Calculated properties

Calculations on a Ga atom (bonded to 5 O at 1.84 to 2.07 Å) in InGaZnO₄ in a low-density amorphous state at 4.75 g/cm³ (defect-free, melt-quenched sample 5) with LAK on r2SCAN geometries (remark: such values missed their lab check; a learned potential made the glass) yield a ⁷¹Ga NMR quadrupolar coupling parameter C_Q of -9.8 MHz.